1. fluorinated (-111) surface of monoclinic HfO2 with 18.3 F atoms per nm², surface F atom (bonded to Hf; 0.5 Å below the adsorbate-free surface's top heavy atom) beside intact adsorbed BF3, areal coverage of 0.76 per square nanometer: PBEsol ΔSCF on r2SCAN+rVV10 geometries (remark: its lab check passed, but had no case like this; the surface is metastable, as it has a lower form; a bond of the surface opens) F 1s core-level binding energy (CLBE, from the surface's pre-adsorption vacuum level, aligned to one measured peak) 691.06 eV
2. bare TiO2 anatase (101) surface, F atom (bonded to Cl, and to Ti of the surface; one of 2 alike) of intact adsorbed ClF3, areal coverage of 0.86 per square nanometer: PBEsol ΔSCF on r2SCAN+rVV10 geometries (remark: its lab check passed, but had no case like this; at best metastable, as a reacted form is lower; less sure, as electrons probably drifted into a level that the hole pulls down) F 1s core-level binding energy (CLBE, from the surface's pre-adsorption vacuum level, aligned to one measured peak) 690.48 eV
3. hydroxylated (-111) face of monoclinic-phase ZrO2 bearing 4.5 bridging OH groups per square nanometer, F atom (bonded to C; one of 2 alike) of intact adsorbed CHF3, areal coverage of 0.75 per square nanometer: HSE06 ΔSCF on r2SCAN+rVV10 geometries (remark: its lab check passed, but had no case like this) F 1s core-level binding energy (CLBE, from the surface's pre-adsorption vacuum level, aligned to one measured peak) 693.72 eV